First-principles data

Calculations on Rb5YO4 (rubidium yttrium oxide) (Pmmn) with r2SCAN + SOC yield an Eg (r2SCAN+SOC) of 2.25 eV.

With r²SCAN, we obtain for SrCaSn6 intermetallic (R-3m) a Sn–Sn nearest-neighbor distance of 3.05 Å, a nearest-neighbour Ca–Sn distance of 3.35 Å and a nearest-neighbour Sr–Sn distance of 3.44 Å.

With r2SCAN+rVV10, we obtain for MnPd2Te3 (manganese palladium telluride) (P21/m) an average Bader charge of Mn of 0.93 e, an average Bader charge of Pd of -0.31 e and an average Bader charge of Te of -0.10 e.

Calculations on Y2NiGa2 intermetallic (C2/m) with r²SCAN yield a σ_abs/V for a small spherical nanoparticle in water at λ = 400–700 nm of 21 μm²/μm³ and a σ_abs/V for a small spherical nanoparticle in water at λ = 700–1350 nm of 6.2 μm²/μm³.

With r²SCAN, we obtain for Mn2Pd8Sn intermetallic (C2/m) a G of 52.7 GPa, a modulus of elasticity of 143 GPa, a lateral contraction ratio ν of 0.35, a ρ of 10.7 g/cm3, a bulk modulus B of 160 GPa and a universal anisotropy index A^U of 0.97.

Calculations on MnBr2·2H2O (C2/m) with HSE yield a calculated energy band gap of 4.8 eV.

Calculations on Ca3Zn8Ga (R3m) with r²SCAN yield an energy width ΔE of the hyperbolic window of 0.00 eV and an average interband contribution to Im(ε) in the 800–2500 nm range of 70.

Calculations on Ca2LaAu2 intermetallic (P21/m) with r²SCAN yield a Ca 3d PDOS at EF (states/eV/Ca atom) of 0.50, a La 5d PDOS at EF (states/eV/La atom) of 1.10, a La 4f PDOS at EF (states/eV/La atom) of 0.14 and an Au 5d PDOS at EF (states/eV/Au atom) of 0.043.

Calculations on TaMo2 intermetallic (P-3m1) with r²SCAN yield a formation energy per atom of -0.2 eV atom⁻¹.

With r²SCAN, we obtain for Sr2YPtO6 (strontium yttrium platinum oxide) (Fm-3m) an absolute value of the spin moment μS at the Pt site (SOC included) of 0.06 Bohr magnetons and a total spin magnetization with SOC of 0.17 μB per formula unit.

With r²SCAN, we obtain for Li3Ce2TiSe6 (lithium cerium titanium selenide) (C2/m) an atomic volume of 24 Å³ per atom.

Calculations on Ce3In5 intermetallic (Cmcm) with r²SCAN yield a N(EF) of 0.80 per eV per atom.

Calculations on thortveitite-type Cd2V2O7 with r²SCAN yield a stiffness matrix element C11 of 141 GPa, a stiffness matrix element C12 of 73.0 GPa, a stiffness matrix element C13 of 84.8 GPa, a stiffness matrix element C22 of 115 GPa, a stiffness matrix element C23 of 88.0 GPa and a stiffness matrix element C33 of 140 GPa.

With r²SCAN, we obtain for NiPt14Sb (nickel platinum antimonide) (Cmmm) a density of states at the Fermi level with spin-orbit coupling of 0.88 per eV per atom.

Calculations on Nb3SnH2 (Ama2) with r²SCAN yield a Nb 4d PDOS at EF (states/eV/Nb atom) of 0.57, a Sn 5s PDOS at EF (states/eV/Sn atom) of 0.010, a Sn 5p PDOS at EF (states/eV/Sn atom) of 0.091 and a H 1s PDOS at EF (states/eV/H atom) of 0.007.

Calculations on BaSr2WO6 (P21/c) with r²SCAN yield a calculated minimum direct energy gap of 3.63 eV and a bandgap calculated with spin–orbit coupling (SOC) of 3.30 eV.

Calculations on CaLaBiO (calcium lanthanum bismuth oxide) (P4/nmm) with r2SCAN+rVV10 yield an ε2^inter(3 eV) of 17 and an ε2^inter(5 eV) of 6.2.

Calculations on Nb6PdAu intermetallic (Pm-3) with r²SCAN yield an unscreened free-carrier plasma energy ħω_p of 3.35 eV, a −Re(ε)/Im(ε) at a wavelength of 633 nm of 0.19, a solar absorptance at zero transmittance of 31 %, a visible transmittance T_vis at a film thickness of 10 nm of 12 % and an average interband contribution to Im(ε) in the 800–2500 nm range of 74.

Calculations on the 193Ir Mössbauer spectrum of La8IrGa3 (P63mc) with r²SCAN yield an isomer shift (IS) at the Ir site relative to Ir metal of 2.76 mm/s.

With r²SCAN, we obtain for BaAgRu2O8 (barium silver ruthenium oxide) (C2/m) a volume scaling exponent of the magnetic moment of 0.11 and a bulk modulus B of 18.0 GPa.

Calculations on BiTeO4 (C2/c) with r²SCAN yield an ε2^inter(3 eV) of 2.1 and an ε2^inter(5 eV) of 3.2.

With r2SCAN+rVV10 shifted to the HSE06 gap, we obtain for Na2PuBr6 (sodium plutonium bromide) (Pnnm) a calculated absorption threshold measured from the band-gap energy of 0.05 eV, a direct absorption edge (α = 10 μm⁻¹) of 3.11 eV, an α at 589 nm (direct transitions only) of 0.00 per μm and an ideal PCE at 0.5 μm absorber thickness (direct transitions only) of 15.8 %.

Calculations on C11H13N3O9Zn (P-1) with r2SCAN+rVV10 yield an electron occupation of the 2p subshell per carbon atom of 2.5, an occupied C 2p band centre relative to the VBM of -4.72 eV, an electron occupation of the 2p subshell per oxygen atom of 4.8 and an occupied O 2p band centre relative to the VBM of -3.22 eV.

Calculations on Y4Rh3Ga (Pmm2) with r²SCAN yield a product of resistivity and electron mean free path along the least favourable axis of 43.0 ×10⁻¹⁶ Ω m².